Zr5Cu4Al (P4/mmm)
functional: DFT-r2SCAN
width of hyperbolic range: 0.00 eV
mean interband ε2 from 800 to 2500 nm: 39

Ta$_2$HfSe$_6$ (C2/m)
functional: r2SCAN+rVV10
width of hyperbolic range: 0.34 eV
mean interband ε2 from 800 to 2500 nm: 10

Sn$_2$Sb (I4/mmm)
functional: r2SCAN+rVV10
width of hyperbolic range: 0.00 eV
mean interband ε2 from 800 to 2500 nm: 64

Ga$_3$Ti$_4$ (P6/mmm)
functional: DFT-r2SCAN
width of hyperbolic range: 0.00 eV
mean interband ε2 from 800 to 2500 nm: 46

AgPd$_{10}$Mg$_6$ (P$\bar{3}$1m)
functional: DFT-r2SCAN
width of hyperbolic range: 0.00 eV
mean interband ε2 from 800 to 2500 nm: 34

Hf (P6$_3$/mmc)
functional: DFT-r2SCAN
width of hyperbolic range: 0.00 eV
mean interband ε2 from 800 to 2500 nm: 40

Ga$_4$Ag$_8$Sr (I4/mmm)
functional: DFT-r2SCAN
width of hyperbolic range: 0.00 eV
mean interband ε2 from 800 to 2500 nm: 43

Rh$_2$Sc$_5$ (C2/c)
functional: DFT-r2SCAN
width of hyperbolic range: 0.00 eV
mean interband ε2 from 800 to 2500 nm: 34